Formula  Space group  Case  Functional  Remark  Highest zone-center phonon frequency [cm⁻¹]
PdAg8  #139  -  PBEsol  without LO-TO splitting  165
TlSnBr3  #148  on the lattice of TlSnCl3  r2SCAN+rVV10  without LO-TO splitting  168